Computed values

DFT-PBEsol run on In3Al3PAs5 (Cm) finished: shortest distance from In to its first shell of neighbours = 2.565 Å, longest distance from In to its first shell of neighbours = 2.643 Å